{"formula": "ZrTiSi", "sg": "I4/mmm, No. 139", "case": "(001) in-plane biaxial strain of +2.4%", "xc": "PET-OMat-S (machine-learned potential)", "energy relative to the unstrained structure [meV per atom]": 14.25, "average of the two in-plane principal stresses (tension taken as positive) [GPa]": 5.130}